Simulation summary

CaIrPtSi2 [Cmme], Ag incorporated on the Ir sublattice (Ag_Ir), 1 in 6
functional: r2SCAN+SOC
electronic DOS in a window of about ±0.4 eV centered on the Fermi energy: 0.351 states/eV per atom